Rb2Mn(SeO4)2·6H2O (P21/c): theory against experiment

Density: calculated: r2SCAN+U 2.79 g/cm³ | measured: 2.763 g/cm³; 2.748 g/cm³